{"compound": "BaSrCaTaO6", "space_group": "Cm", "method": "r2SCAN", "remark": "doubtful: the cell and its end members may not have kept one structure", "energy of mixing from Ba2CaTaO6 and Sr2CaTaO6 in the C2/m structure [meV/atom]": 5.806}